r²SCAN+U gives AgMn2Cl6 (space group P-31m) a colour CIELAB (L*) of 30, a colour CIELAB (a*) of 1, a colour CIELAB (b*) of -1 and a colour CIELAB (C*) of 2.
r²SCAN predicts that SrCu₂ZnGa (space group Imm2) has a colour CIELAB (L*) of 89, a colour CIELAB (a*) of -1, a colour CIELAB (b*) of 8 and a colour CIELAB (C*) of 8.
r²SCAN+rVV10 predicts that RbMo₃Te₃ (space group P6₃/m) has a colour CIELAB (L*) of 69, a colour CIELAB (a*) of 0.00, a colour CIELAB (b*) of -3 and a colour CIELAB (C*) of 3.
r²SCAN predicts that Sr₂CaLaPt (space group P4/mmm) has a colour CIELAB (L*) of 82, a colour CIELAB (a*) of -3, a colour CIELAB (b*) of 20 and a colour CIELAB (C*) of 20.